Computed values

[r2SCANh] BeSe (Pmna): mean atomic volume = 17.5 A^3/atom
[r2SCAN+rVV10] Al23O7 (P3m1): mass per unit volume = 3.07 g/cm3, energy relative to competing phases = 96 meV atom⁻¹, atomisation energy per atom = 4.75 eV per atom, Fermi-level density of states = 0.22 per eV per atom
[r2SCAN+U] CoHf(BO3)2 (R-3): G = 79 GPa, elastic modulus = 204 GPa
[HSEsol] CsCuAl2Se4 (Ima2): calculated bandgap = 3.35 eV
[the study of adsorption in HSE06+D4 (starting from r2SCAN's structures)] (0001) Ni9GeIr4Te25 surface (P3): ΔE_ads of H (HSE06-D4) = -0.28 eV, ΔE_ads of S (HSE06-D4) = -0.59 eV, E_ads(H) − E_ads(S) (HSE06+D4) = 0.31 eV
[r2SCAN+rVV10] CsAs2S3 (Imm2): mass per unit volume = 3.31 g/cm3, energy relative to competing phases = 29 meV atom⁻¹, atomisation energy per atom = 3.27 eV per atom
[r2SCANh] Ga15AlSn7SiO40 (Pm): formation enthalpy = -2.03 eV per atom
[r2SCAN+rVV10] (100) BeAl2SeS3 surface (Pnma): surface energy = 0.29 J/m2
[r2SCAN+rVV10] LaBiGeO6 (P312): mean atomic volume = 13.8 A^3/atom
[r2SCAN+rVV10] Ca2YAgAsBr5 (P3m1): G = 12 GPa, elastic modulus = 30 GPa
[r2SCAN+rVV10] PbGeTeO6 (P312): G = 54 GPa, elastic modulus = 142 GPa
[r2SCAN] MgCrO4 (R-3c): incompressibility = 88 GPa
[RPA, on RPBE's structures] (110) PdAs3 surface (Im-3): adsorption energy of OH in the random phase approximation = 0.36 eV, ΔE_O* (RPA) = 0.71 eV, RPA relative adsorption energy E_ad(O) − E_ad(OH) = 0.36 eV
[r2SCAN] MgMn2P2 (P-3m1), interstitial H: E_b of one added H atom = -0.83 eV, ΔV on adding one H atom = 1.0 Å3, M_tot(host cell + one H atom) − M_tot(host cell) = 1 Bohr magnetons
[r2SCAN+U] Ba2HfO4 (I4/mmm): incompressibility = 120 GPa
[HSE06] Mg3In2AlP3Se2S (Pmn21): calculated bandgap = 2.61 eV
[r2SCAN+U] CsCe12O24 (P2/m): mass per unit volume = 6.43 g/cm3, energy relative to competing phases = 25 meV atom⁻¹, Fermi-level density of states = 0.30 per eV per atom
[r2SCAN] Li2Pt3P (R-3m): mean atomic volume = 15.2 A^3/atom
[r2SCAN] PbY7N7 (P4/mmm): mass per unit volume = 6.47 g/cm3, energy relative to competing phases = 69 meV atom⁻¹, atomisation energy per atom = 6.10 eV per atom, Fermi-level density of states = 0.06 per eV per atom
[r2SCAN] LiZnSi (P-6m2): mean energy for a set of vacant lattice sites = 1.10 eV
[r2SCAN] Sc2BAs3O12 (P63/m), (10-11) surface: ionization potential = 7.30 eV
[r2SCAN] La2WN3 (Immm), neutral N vacancy defect (Vac(N)): change in net magnetic moment per vacancy = 1.01 Bohr magnetons
[HSE06] Tl4Ti3O8 (P-3m1): calculated min. direct gap = 2.80 eV, calculated band gap with SOC = 2.67 eV
[HSE06] ZnGeO3 (C2/c): formation enthalpy = -1.64 eV per atom